compound; space group; method; net magnetic moment [μB per atom]
TaZnMgLaO₆; P4₂/n; DFT (r2SCAN); 0.0